Cu-doped Σ11 (113)[11̄0] symmetric tilt grain boundary in bcc Mo, 1 solute atom per 0.99 nm²
functional: r2SCAN
remark: not checked against measurements
FS segregation energy with the solute in its most stable site on either fracture surface, substitutional site in bulk Mo as zero (negative = bound): -1.51 eV